CuPt-ordered GaAs$_{0.5}$Sb$_{0.5}$, neutral As on the Sb site (AsSb), 28-atom cell, from the pure elements by PBE => defect formation energy -0.44 eV
ordered In$_{0.5}$Ga$_{0.5}$P$_{0.5}$Sb$_{0.5}$ in P3m1, trigonal by PBEsol => a-axis lattice constant 4.200 Å, lattice constant c 7.065 Å